Crystal, Space group, Case, Theory, Result
Cu3Nb2, Immm, -, r²SCAN, formation energy 0.10 eV per atom
Hg2GeTe4, I-4, +2.25% [001]/[100] shear strain, vdW-DF3-opt1, energy relative to the unstrained cell 0.939 meV/atom; shear stress 0.418 GPa
Y4AsS3, I4/mmm, -, PET-MAD-S 1.6 (machine-learned potential), shear modulus (Hill average) 43.09 GPa; Young's modulus (Hill average) 111.0 GPa; elastic constant C11 213.7 GPa; elastic constant C12 25.08 GPa; elastic constant C13 24.92 GPa; elastic constant C33 210.3 GPa
titanium triselenide, Cmcm, at the lattice parameters of TiS3, r²SCAN+D3(BJ), lowest optical phonon at the zone centre (negative if imaginary) 53.72 cm⁻¹